DFT results

At the HSE level, YAgTeS (No. 35) (remark: doubtful: it includes the strain energy of another functional's geometry) shows a ΔH_mix relative to YAgS2 (P-421m) and YAgTe2 (P-421m) of 30.02 meV per atom.